First-principles data

compound, symmetry, case, theory, remark, result
Os, "P63/mmc, hexagonal", "freestanding 0.47-nm-thick (10-10)-oriented thin film, 4 atomic layers, Os termination top and bottom, bulk-truncated d12 = 0.79 Å", RPBE on rescaled r2SCAN geometries, not checked against measurements, energy per atom relative to the bulk crystal at 0 K 1.112 eV/atom; effective surface energy γ_eff at 0 K (excess energy per nominal area) 2.96 J m⁻²
gas-phase dissociation SeMe(vinyl) → Se(vinyl) + CH3, -, -, r2SCAN-D4//ωB97X-D3(BJ), not checked against measurements, bond dissociation energy (BDE) at 0 K 2.39 eV
c-In2O3, -, "O self-interstitial (O_i), defect charge 0, C1 point symmetry", PBEsol at r2SCAN's lattice, -, O-O bond distance at the defect site 1.483 Å
the reaction Ru(EtCp)(dmpd)* → Ru(dmpd)* + (EtCp)* on Ru(10-15), -, "dmpd: 2,4-dimethylpentadienyl", harmonic transition-state theory on rev-vdW-DF2, this method missed its lab check on barriers; DFT didn't follow the whole path; an earlier saddle may be higher, "log10 kf(200 °C) in s⁻¹ 13.0; log10 kf(300 °C) in s⁻¹ 13.1; log10 kf(400 °C) in s⁻¹ 13.1; log10 of the reverse rate coefficient in s⁻¹ per surface site at 300 °C, for unit coverages of the reacting species -2.9; log10 of the probability of reaction per surface impingement from the gas at 300 °C 0.0"
bare RuAl(110), -, "surface Al atom (bonded to 6 Ru and 4 Al, and to C of the adsorbate; level with the adsorbate-free surface's top heavy atom) beside reacted ZnMe2 (split into CH3Zn (on Ru) and CH3 (on Al and Ru)), coverage 1.00 per nm²", r2SCAN+rVV10, other products may be lower, shortest Al–Ru bond 2.56 Å; max. Al-Ru bond distance 2.62 Å; smallest bond length d(Al–Al) 2.92 Å; maximum Al–Al bond length 2.99 Å; distance from surface Al to the bonded C atom of the adsorbate 2.32 Å
gas-phase electron-impact dissociative ionization TaO(NH2)3 + e⁻ → NH2⁺ + TaO(NH2)2 + 2e⁻, -, -, ωB97M-V//ωB97X-D3(BJ), not checked against measurements, thermodynamic energy threshold E_thr at 0 K 15.57 eV
single Sc atom on freestanding monolayer h-BN with a tetravacancy (one B and its three nearest neighbours missing), -, -, RPBE on r2SCAN+rVV10 geometries, the same calculation in r2SCAN+rVV10 missed its lab check, "depth of the deepest binding site below the free-atom energy (positive if bound) 2.27 eV; most favorable site energy, adatom on the perfect sheet as reference -2.34 eV"
"W native oxide, modeled as a-WO3 with 4.1 OH/nm²", -, "reaction MoF6 → MoF5* + F*, in-plane cell area 1.46 nm², pressure of the gas 10 Pa", transition-state theory on r2SCAN+rVV10, "this method missed its lab check on sticking probabilities; from a constrained structure, not a true saddle; one patch of a glass that a learned potential made; the product can fall back, so it assumes a further step that takes 1 s; with estimated vibrations", "log10(r_net / s⁻¹) per site at 150 °C, competing reactions neglected -1.0; log10(r_net / s⁻¹) per site at 250 °C, competing reactions neglected -3.3; log10(r_net / s⁻¹) per site at 350 °C, competing reactions neglected -4.8; log10(r_net / s⁻¹) per site at 450 °C, competing reactions neglected -5.9"